{"compound": "the reaction HI* → H* + I* on Ru(0001) precovered with 2.9 PF3 per nm²", "system": "1.02 nm² cell", "method": "rev-vdW-DF2", "remark": "this method missed its lab check on clean surfaces' barriers; the saddle is mainly another motion than the bond's breaking", "transition-state energy relative to the adsorbed reactant [eV]": 0.03, "reverse barrier referenced to the products adsorbed separately [eV]": 2.17}
{"compound": "SiHCl3* → SiCl3* + H* step on Si-terminated NiSi2(111) at a CO precoverage of 7.8 nm⁻²", "system": "A = 1.15 nm²", "method": "RPBE//rev-vdW-DF2", "remark": "the surface itself rearranges; the layer rearranges into a lower form than its reference; the layer has a lower arrangement that the search missed; counts from the reactant's rearranged layer; the top may be too high, as its layer is in a higher form than the reactant's; the layer is metastable; only an estimate, as no saddle converged; the reactant is unbound in this method, so this means little", "transition-state energy relative to the adsorbed reactant [eV]": 1.05}
{"compound": "*BH2Cl → *BHCl + *H over Mo(111)", "method": "optB88-vdW//rev-vdW-DF2", "remark": "the same calculation in rev-vdW-DF2 missed its lab check; the barrier may be far too high, as the path may not begin at the reactant's lowest pose; a reactant or product has no intact minimum", "transition-state energy relative to the adsorbed reactant [eV]": 0.56}
{"compound": "reaction Rh(EtCp)(chd)* → Rh(chd)* + (EtCp)* on Rh(111) precovered with 1.3 (EtCp) per nm²", "system": "1.57 nm² cell, chd: 1,3-cyclohexadiene", "method": "r2SCAN+rVV10//rev-vdW-DF2", "remark": "the same calculation in rev-vdW-DF2 missed its lab check on clean surfaces' barriers; the path may rise further; only an estimate, as no saddle converged; the slab's lower magnetic state isn't used", "transition-state energy relative to the adsorbed reactant [eV]": 0.49}